Calculations on UI2Br4 (P-1) with r2SCAN shifted to the HSE06 gap + spin-orbit coupling yield a calculated onset above band gap of 0.08 eV, an onset of direct absorption at 10 per μm of 2.15 eV, a direct absorption at 589 nm of 8.3 per μm and an efficiency of an ideal solar cell 0.5 μm thick by direct absorption of 29.0 %.

With r2SCAN+rVV10 shifted to the HSE06 gap, we obtain for RbAgYBr6 (C2) a calculated onset above band gap of 0.05 eV, an onset of direct absorption at 10 per μm of 1.29 eV, a direct absorption at 589 nm of 20 per μm and an efficiency of an ideal solar cell 0.5 μm thick by direct absorption of 23.4 %.

With r2SCAN+rVV10 shifted to the HSE06 gap, we obtain for Cs3YU2Te6 (C2/m) a calculated onset above band gap of 0.09 eV, an onset of direct absorption at 10 per μm of 1.60 eV, a direct absorption at 589 nm of 3.7 per μm and an efficiency of an ideal solar cell 0.5 μm thick by direct absorption of 28.7 %.

With r2SCAN+U+rVV10 shifted to the HSE06 gap, we obtain for VBr3 (P-1) a calculated onset above band gap of 0.22 eV, an onset of direct absorption at 10 per μm of 2.88 eV, a direct absorption at 589 nm of 0.00 per μm and an efficiency of an ideal solar cell 0.5 μm thick by direct absorption of 12.4 %.

Calculations on AgBi2US6 (R3) with r2SCAN+rVV10 shifted to the HSE06 gap yield a calculated onset above band gap of 0.29 eV, an onset of direct absorption at 10 per μm of 2.64 eV, a direct absorption at 589 nm of 0.00 per μm and an efficiency of an ideal solar cell 0.5 μm thick by direct absorption of 12.4 %.

With r2SCAN shifted to the HSE06 gap, we obtain for CsLiIrF6 (P312) a calculated onset above band gap of 0.05 eV, an onset of direct absorption at 10 per μm of 6.00 eV, a direct absorption at 589 nm of 0.00 per μm and an efficiency of an ideal solar cell 0.5 μm thick by direct absorption of 4.5 %.

Calculations on Bi4SnS7 (P-3m1) with r2SCAN+rVV10 shifted to the HSE06 gap yield a calculated onset above band gap of 0.37 eV, an onset of direct absorption at 10 per μm of 1.90 eV, a direct absorption at 589 nm of 15 per μm and an efficiency of an ideal solar cell 0.5 μm thick by direct absorption of 23.9 %.

Calculations on ZnFeGeO4 (P4_122) with r2SCAN+U shifted to the HSE06 gap yield a calculated onset above band gap of 1.30 eV, an onset of direct absorption at 10 per μm of 4.51 eV, a direct absorption at 589 nm of 0.026 per μm and an efficiency of an ideal solar cell 0.5 μm thick by direct absorption of 6.5 %.

Calculations on SrLaAgSe3 (Pnma) with r2SCAN+rVV10 shifted to the HSE06 gap yield a calculated onset above band gap of 0.38 eV, an onset of direct absorption at 10 per μm of 3.34 eV, a direct absorption at 589 nm of 0.00 per μm and an efficiency of an ideal solar cell 0.5 μm thick by direct absorption of 8.0 %.

Calculations on CsK3Cd2Pb2 (Pm) with r2SCAN shifted to the HSE06 gap yield a calculated onset above band gap of 0.36 eV, an onset of direct absorption at 10 per μm of 1.42 eV, a direct absorption at 589 nm of 73 per μm and an efficiency of an ideal solar cell 0.5 μm thick by direct absorption of 4.2 %.

Calculations on Nb2FeNiSn2 (I-42d) with r2SCAN shifted to the HSE06 gap yield a calculated onset above band gap of 0.76 eV, an onset of direct absorption at 10 per μm of 1.62 eV, a direct absorption at 589 nm of 68 per μm and an efficiency of an ideal solar cell 0.5 μm thick by direct absorption of 11.0 %.

With r2SCAN shifted to the HSE06 gap + spin-orbit coupling, we obtain for BiCdInCl6 (P-31c) a calculated onset above band gap of 0.06 eV, an onset of direct absorption at 10 per μm of 2.76 eV, a direct absorption at 589 nm of 0.00 per μm and an efficiency of an ideal solar cell 0.5 μm thick by direct absorption of 9.7 %.